Calculated properties

We ran DFT (r2SCAN) on the (100) surface of Pt₂AgZn₂ (P4/mbm) (3.7 Å film) and found that its avg. NN distance rNN is 2.565 angstrom, its slab thickness between the outermost nuclei is 2.228 angstrom and its minimum distance between any two atoms is 2.533 angstrom.
When the (101̄0) surface of Nb₂Cu₃Al (P6₃/mmc) (8.5 Å film) is calculated with DFT (r2SCAN), the avg. NN distance rNN is 2.478 angstrom, the slab thickness between the outermost nuclei is 7.165 angstrom and the minimum distance between any two atoms is 2.363 angstrom.
We ran DFT-PBEsol on a (110) thin film of Ti₂NbCo (about 8 Å thick (on the ordered crystal's own axes), with Fe for the outermost Co) and found that its avg. NN distance rNN is 2.508 angstrom, its out-of-plane distance between the outermost atoms is 6.422 angstrom and its separation between a replacement atom and the closest atom in the rest of the thin film is 2.369 angstrom.
When the (112̄0) surface of Rh₃Co₄ (R3̄m) (6.5 Å film) is calculated with DFT (r2SCAN), the avg. NN distance rNN is 2.439 angstrom, the slab thickness between the outermost nuclei is 5.155 angstrom and the minimum distance between any two atoms is 2.318 angstrom.
When a (101̄1) thin film of PtAg₂ (about 11 Å thick ({511} on the underlying cubic axes), with Cu for the outermost Ag) is calculated with DFT-PBEsol, the avg. NN distance rNN is 2.673 angstrom, the out-of-plane distance between the outermost atoms is 10.11 angstrom and the separation between a replacement atom and the closest atom in the rest of the thin film is 2.565 angstrom.
When the (110) surface of Ba₂Se₃ (I4₁md) (12.8 Å film) is calculated with hybrid DFT (HSE06), the avg. NN distance rNN is 2.860 angstrom, the slab thickness between the outermost nuclei is 13.07 angstrom and the minimum distance between any two atoms is 2.385 angstrom.
We ran DFT (r2SCAN) on the (110) surface of HfAg₄Zn₅ (P4/mmm) (6.5 Å film) and found that its avg. NN distance rNN is 2.716 angstrom, its slab thickness between the outermost nuclei is 4.606 angstrom and its minimum distance between any two atoms is 2.673 angstrom.
We ran DFT (r2SCAN) on the (001) surface of YZn₃ (Pnma) (5.0 Å film) and found that its avg. NN distance rNN is 2.679 angstrom, its slab thickness between the outermost nuclei is 3.321 angstrom and its minimum distance between any two atoms is 2.567 angstrom.
We ran DFT (r2SCAN) on the (001) surface of ZrNbNiSi2 (C2/m) (8.2 Å film) and found that its avg. NN distance rNN is 2.425 angstrom, its slab thickness between the outermost nuclei is 6.257 angstrom and its minimum distance between any two atoms is 2.237 angstrom.
We ran DFT (r2SCAN) on the (101) surface of IrAuSn₄ (P4/mmm) (11.3 Å film) and found that its avg. NN distance rNN is 2.751 angstrom, its slab thickness between the outermost nuclei is 9.531 angstrom and its minimum distance between any two atoms is 2.644 angstrom.
When the (100) surface of NbCoAl (Pnma) (9.0 Å film) is calculated with DFT (r2SCAN), the avg. NN distance rNN is 2.410 angstrom, the slab thickness between the outermost nuclei is 8.677 angstrom and the minimum distance between any two atoms is 2.363 angstrom.
We ran DFT (r2SCAN) on the (001) surface of HfMoGe (Pnma) (12.4 Å film) and found that its avg. NN distance rNN is 2.625 angstrom, its slab thickness between the outermost nuclei is 10.80 angstrom and its minimum distance between any two atoms is 2.540 angstrom.
We ran DFT (r2SCAN) on the (100) surface of LaHfNbN₃ (P2₁/m) (16.7 Å film) and found that its avg. NN distance rNN is 2.212 angstrom, its slab thickness between the outermost nuclei is 15.39 angstrom and its minimum distance between any two atoms is 2.064 angstrom.
When the (0001) surface of C40 TaGe₂ (6.7 Å film) is calculated with DFT (r2SCAN), the avg. NN distance rNN is 2.626 angstrom, the slab thickness between the outermost nuclei is 4.854 angstrom and the minimum distance between any two atoms is 2.563 angstrom.
When the (112̄0) surface of Sr₂NiCu₃Si₂ (P3m1) (4.1 Å film) is calculated with DFT (r2SCAN), the avg. NN distance rNN is 2.465 angstrom, the slab thickness between the outermost nuclei is 2.285 angstrom and the minimum distance between any two atoms is 2.195 angstrom.
When a 2D slab of CaThBr₆ (Pmma) (1 layer) is calculated with r²SCAN+D3(BJ) (remark: doubtful: a label or description may not fit the structure that was computed), the avg. NN distance rNN is 2.970 angstrom and the out-of-plane distance between the outermost atoms is 10.12 angstrom.